rVV10 run on ordered MoS1.5Te0.5 (P3m1), ε_[11-20] = -1%, uniaxial finished: average lateral strain = 0.210 %
PET-OMat-S+D3(BJ) (machine-learned potential) run on Zn2GeP2Cl2 (C2) finished: lowest q = 0 optical phonon frequency ν_opt (minus sign if imaginary) = 65.76 cm-1